Simulation summary

Task: estimate the WC result for HgZnAu2Cs2Te4 (C222) (remark: doubtful: it includes the strain energy of another functional's geometry).
Answer: ΔH_mix relative to CsAuHgTe2 (Cmme) and CsAuZnTe2 (Cmme) 1.829 meV per atom